Simulation summary

Hf₂TiCN₂ (No. 44)
functional: SevenNet-l3i5 (machine-learned potential)
K0: 240 GPa

Ru₂GaP (No. 4)
functional: PET-MAD-S 1.6+D3(BJ) (machine-learned potential)
K0: 166 GPa